First-principles data

1. AgZn<sub>2</sub>F<sub>5</sub> (Cmcm): r²SCAN theoretical direct gap E<sub>g</sub>^dir 1.88 eV